First-principles data

With r2SCAN, we obtain for Pb3SnSSe2Te (Pmm2) (remark: doubtful: the cell and its end members may not have kept one structure) an energy of mixing from Pb4SSe2Te and Sn4SSe2Te in the Pmm2 structure of 0.266 meV/atom.